DFT results

compound; symmetry; functional; remark; result
rock-salt ZrC; Fm-3m; r²SCAN + SOC; The undoped crystal's own electrons and holes change the coefficient by 10 μV/K or more up to 10²¹ per cm³ at 300 K, up to 10²¹ at 600 K and up to 10²¹ at 900 K, and the second set's often at heavier doping and lower temperature too. Those values, of which some even have their sign reversed, hang on the overlap, and on giving electrons and holes the same relaxation time. r2SCAN can close a real gap. HSE06 gives these bands no gap; "intrinsic charge-carrier density (n_i, 300 K) 1e+21 cm^-3; intrinsic charge-carrier density (n_i, 600 K) 1.1e+21 cm^-3; intrinsic charge-carrier density (n_i, 900 K) 1.2e+21 cm^-3"
CuNbO3; P21/c; DFT-r2SCAN; -; total (electronic + ionic) dielectric constant 46